| Compound | Case | Method | Remark | Result |
|---|---|---|---|---|
| monoclinic P21/c HfO₂ co-doped with Ga (12.5%) and Nb (12.5%) on the cation sublattice | stress-free, one quasi-random Hf24Ga4Nb4O64 cell | r²SCAN+rVV10 | - | monoclinic β angle 98.5 deg; cell volume per cation 33.60 Å³ |
| cerium-doped ZrO₂, monoclinic P21/c polymorph, 12.5% cation-site doping | stress-free, one quasi-random Zr28Ce4O64 cell | r²SCAN+rVV10 | - | monoclinic β angle 99.0 deg; cell volume per cation 36.21 Å³ |
| monoclinic (P21/c) HfO2 with Si on 3.12% of the cation sites and Sn on 3.12% of the cation sites | stress-free, one quasi-random Hf30SiSnO64 cell | r²SCAN+rVV10 | - | monoclinic β angle 99.1 deg; cell volume per cation 34.21 Å³ |
| monoclinic (P21/c) HfO₂ with Y on 12.5% of cation sites and F on 6.25% of anion sites | stress-free, one quasi-random Hf28Y4O60F4 cell | r²SCAN+rVV10 | - | monoclinic β angle 99.3 deg; cell volume per cation 35.16 Å³ |
| monoclinic (P21/c) HfO₂ with Sc on 12.5% of cation sites and F on 6.25% of anion sites | stress-free, one quasi-random Hf28Sc4O60F4 cell | r²SCAN+rVV10 | - | monoclinic β angle 99.4 deg; cell volume per cation 34.32 Å³ |
| monoclinic (P21/c) ZrO₂ with Sc on 12.5% of cation sites and F on 6.25% of anion sites | stress-free, one quasi-random Zr28Sc4O60F4 cell | r²SCAN+rVV10 | - | monoclinic β angle 99.3 deg; cell volume per cation 35.06 Å³ |
| charge-compensated W-doped monoclinic HfO₂ (P21/c) with W on 12.5% of the metal sites and metal vacancies on 6.25% of the metal sites | stress-free, one quasi-random Hf26W4O64 cell | r²SCAN+rVV10 | - | monoclinic β angle 99.7 deg; cell volume per cation 33.98 Å³ |
| monoclinic (P21/c) HfO2 with Ba on 6.25% of the cation sites and compensating vacancies on 3.12% of the O sites | clamped to the polar phase's (001) plane at +2% biaxial strain, in its own lowest orientation, one quasi-random Hf30Ba2O62 cell | r²SCAN+rVV10 | the monoclinic phase is strongly distorted | monoclinic β angle 97.6 deg; cell volume per cation 35.10 Å³; mean of the two in-plane normal stresses (positive in tension) -0.1 GPa |
| monoclinic P21/c ZrO₂ | clamped to the polar phase's (101) plane at +2% biaxial strain, in its own lowest orientation | r²SCAN+rVV10 | - | monoclinic β angle 94.6 deg; cell volume per cation 33.19 Å³; mean of the two in-plane normal stresses (positive in tension) -9.9 GPa |
| monoclinic P21/c Hf₀.₅Zr₀.₅O₂ co-doped with In (3.12%) and Ta (3.12%) on the cation sublattice | stress-free, one quasi-random Hf15Zr15InTaO64 cell | r²SCAN+rVV10 | - | monoclinic β angle 99.1 deg; cell volume per cation 34.58 Å³ |
| HfO₂ with the monoclinic P21/c structure, Tm acceptors on 12.5% of the cation sublattice, O-site vacancies (3.12%) providing charge compensation | stress-free, one quasi-random Hf28Tm4O62 cell | r²SCAN+rVV10 | - | monoclinic β angle 99.0 deg; cell volume per cation 34.84 Å³ |
| monoclinic (P21/c) ZrO2 with Y on 12.5% of the cation sites, Ce on 6.25% of the cation sites and compensating vacancies on 3.12% of the O sites | stress-free, one quasi-random Zr26Y4Ce2O62 cell | r²SCAN+rVV10 | - | monoclinic β angle 98.6 deg; cell volume per cation 36.28 Å³ |